DFT results

ordered InSb0.75As0.25 in Pm-3m
functional: HSE06 hybrid DFT
atomic volume: 26.8 Å³/atom

ordered In0.25Ga0.75Te0.5Se0.5 in R3m, ε_biax = -0.5% in the (0001) plane
functional: r²SCAN+D4
atomic volume: 28.5 Å³/atom

ScHfZnGa intermetallic in P4mm
functional: r²SCAN+rVV10
atomic volume: 17.9 Å³/atom

InPS3 in Immm
functional: vdW-DF3-opt1
atomic volume: 22.8 Å³/atom